Crystal & Symmetry & Case & Method & Remark & Result \\
\hline
Cmm2 V2MoO8(010) on Fd-3m Si(110) & - & - & r2SCAN+rVV10 with HSE06 band edges & - & valence offset (film less substrate) -0.939 eV; conduction offset (film less substrate) -0.107 eV \\
GdNbO4(010) (C2/c) on Bi2GeTe4(0001) (R-3m) & - & - & r2SCAN+rVV10 with HSE06 band edges & 4f levels left out & valence offset (film less substrate) -2.94 eV; conduction offset (film less substrate) 1.90 eV \\
SiS2(100) (Ibam) covered by MoS2(0001) (R3m) & - & - & r2SCAN+rVV10 & - & work of separation 0.155 J/m²; shortest distance across 3.49 Å; interface dipole 0.119 eV \\
LiBaAlF6 & P21/c & (111) surface & r²SCAN & - & ionization energy 7.75 eV \\
I41/amd TiO2(112) on Pa-3 FeS2(100) & - & - & r2SCAN+rVV10 with HSE06 band edges & - & valence offset (film less substrate) -1.96 eV; conduction offset (film less substrate) -0.603 eV \\
LaScO3/KTa0.5Sb0.5O3 on GdScO3(001) & - & - & a dielectric-dependent hybrid+SOC & this method failed a lab check: barrier for electrons & electron barrier from the first layer into the second -1.64 eV \\
Ga2AsSb(001) contacted by TiN & - & - & r²SCAN & - & interface energy 1.25 J/m² \\
I4/mmm NbGa3(001) on I41/amd TiO2(112) & - & - & r2SCAN+rVV10 & - & shortest distance across 2.07 Å; interface dipole -0.987 eV \\
Sc7Si2Te2 & Imm2, #44 & - & r²SCAN & the crystal is unstable & energy given off on taking up solid Mg 0.03 eV per Mg atom \\
vertical MgI2/Bi2Te2S heterostructure of monolayers & - & - & r2SCAN+rVV10 with HSE06 band edges & - & electron barrier from the lower sheet into the upper 2.38 eV \\
BaF2(110) (Fm-3m) covered by InAs(110) (F-43m), coincidence cell 3 & - & - & r2SCAN+rVV10 & - & work of separation 0.329 J/m²; shortest distance across 2.15 Å; interface dipole 2.12 eV \\
AlInP2(112) (P-4m2) [zincblende (110)] covered by Nb2AlC(0001) (P6_3/mmc) & - & - & r2SCAN+rVV10 & this method failed a lab check: work of separation & work of separation 3.13 J/m² \\
double perovskite Sr2LuBiO6 & - & - & r²SCAN & - & net magnetic moment 0.00 μB/atom \\
YSF(10-10) (P6_3/mmc) covered by TmTl(100) (Pm-3m) & - & - & r2SCAN+rVV10 & - & shortest distance across 2.18 Å; interface dipole -0.00742 eV \\
AgAlS2(101) (I-42d) on AgGaS2(101) (I-42d) & - & - & r2SCAN+rVV10 with HSE06 band edges & - & valence offset (film less substrate) -0.314 eV; conduction offset (film less substrate) 0.607 eV \\
MgO2H2(0001) (P-3m1) on SiC2N4(111) (Pn-3m) & - & - & r2SCAN+rVV10 with HSE06 band edges & - & valence offset (film less substrate) -1.01 eV; conduction offset (film less substrate) -0.0345 eV \\
R-3m CaCN2(01-12) on P63/mmc Mg3BN3(10-10) & - & - & r2SCAN+rVV10 with HSE06 band edges & - & valence offset (film less substrate) -0.783 eV; conduction offset (film less substrate) 1.49 eV \\
MoSe2(0001) (P6_3/mmc) covered by K2S(111) (Fm-3m) & - & - & r2SCAN+rVV10 & - & work of separation 0.250 J/m²; shortest distance across 3.27 Å; interface dipole -1.28 eV \\
I4/mmm In(101) on Pnnm FeP2(001) & - & - & r2SCAN+rVV10 & - & shortest distance across 2.66 Å; interface dipole -0.928 eV \\
SrCuAs(0001) (P6_3/mmc) covered by Pt3Ge2(001) (Pnma) & - & - & r2SCAN+rVV10 & this method failed a lab check: work of separation & work of separation 1.42 J/m² \\
Fd-3m YPt2(110) on P-3m1 Er2O2Se(01-11) & - & - & r2SCAN+rVV10 & this method failed a lab check: work of separation & work of separation 1.62 J/m² \\
Cu2WS4(001) (I-42m) covered by Cu(100) (Fm-3m) & - & - & r2SCAN+rVV10 & - & shortest distance across 2.23 Å; interface dipole -0.0280 eV \\
ErMg(110) (Pm-3m) covered by PdGa(100) (P2_13) & - & - & r2SCAN+rVV10 & - & work of separation 2.57 J/m²; shortest distance across 2.55 Å; contact potential 0.652 eV \\
Fm-3m Pt(111) on C2/m In2Si2O7(010), fit 3 & - & - & r2SCAN+rVV10 with HSE06 band edges & this method failed a lab check: a barrier's change between two metals on one substrate & electron barrier 1.81 eV; hole barrier 2.97 eV \\
HoAs(100) (Fm-3m)/CaS(100) (Fm-3m), coincidence cell 2 & - & - & r2SCAN+rVV10 with HSE06 band edges & this method failed a lab check: a barrier's change between two metals on one substrate; 4f levels left out & electron barrier 1.60 eV; hole barrier 1.80 eV \\
BN(110) (F-43m) covered by Si3N4(10-10) (P31c) & - & - & r2SCAN+rVV10 & - & work of separation 1.41 J/m²; shortest distance across 1.49 Å; interface dipole 0.756 eV \\
Mo(110) on Al2O3(100) (β-gallia structure) & - & - & r2SCAN+rVV10 & - & spacing 2.40 Å \\
W(110) (Im-3m) covered by Pd(110) (Fm-3m) & - & - & r2SCAN+rVV10 & - & work of separation 5.18 J/m²; shortest distance across 2.55 Å; contact potential -0.0747 eV \\
MgGeN2(010) (Pna2_1) covered by Ir(100) (Fm-3m) & - & - & r2SCAN+rVV10 & this method failed a lab check: work of separation & work of separation 2.96 J/m² \\
P4/mbm V3B2(100) on Pm-3m TiIr3(111) & - & - & r2SCAN+rVV10 & - & work of separation 5.35 J/m²; shortest distance across 2.00 Å; contact potential -0.500 eV \\
TlInSe2(100) (I4/mcm) on InSe(0001) (P6_3/mmc) & - & - & r2SCAN+rVV10 with HSE06 band edges & - & valence offset (film less substrate) 0.0102 eV; conduction offset (film less substrate) -0.163 eV \\
Ag0.5K0.5NbO3/KSbO3 interface on SrTiO3(001) & - & - & a dielectric-dependent hybrid+SOC & - & hole barrier from the first layer into the second 0.890 eV; calculated first layer's gap 2.59 eV; calculated second layer's gap 1.44 eV \\